| crystal | symmetry | theory | complexity factor Nv*K* at a hole doping level of 10²⁰ cm⁻³ and T = 600 K |
|---|---|---|---|
| WTe2 | Pnma | Boltzmann transport at a constant relaxation time (r2SCAN's bands fitted to HSE06's, with spin-orbit coupling) | 1.8 |
| WSi2 | Cccm | Boltzmann transport at a constant relaxation time (r2SCAN's bands fitted to HSE06's, with spin-orbit coupling) | 1.5 |